Simulation summary

Crystal  Space group  Case  Theory  Remark  Theoretical photodiode E$_g$ [eV]
monoclinic samarium digermanate  C2/m  wavelength: 193, thickness: 2000, diameter: 50, bias: 4.5, gap: HSE06, bands: semilocal, shift: -1.5  HSE06, with a shift set by hand  with an input set by hand; 4f levels left out  4.23
rhombohedral sodium metaborate  R$\bar{3}$c  -  HSE06, without spin-orbit coupling  -  6.04
orthorhombic Bi$_6$Ca$_4$O$_{13}$  Amm2  -  HSE06, with r2SCAN's spin-orbit correction  -  2.78
monoclinic PbSe$_3$  P2$_1$/m  -  HSE06, with r2SCAN's spin-orbit correction  -  0.86
monoclinic indium sesquitelluride  Cc  wavelength: 405, thickness: 500, diameter: 20, bias: 1.2, gap: HSE06, bands: semilocal  HSE06, with r2SCAN's spin-orbit correction  -  1.14
CaGa2I6  R3  -  HSE06, with r2SCAN's spin-orbit correction  -  3.22
tetragonal ZnBeSi$_2$P$_4$  I$\bar{4}$2m  wavelength: 940, thickness: 600, diameter: 5, bias: 1.2, gap: HSE06, bands: hse06  HSE06, without spin-orbit coupling  -  1.55
orthorhombic ordered Ba$_{0.5}$Sr$_{0.5}$CeO$_3$  Pmc2$_1$  wavelength: 248, thickness: 2000, diameter: 50, bias: 3, gap: HSE06, bands: semilocal  HSE06, with r2SCAN's spin-orbit correction  -  3.94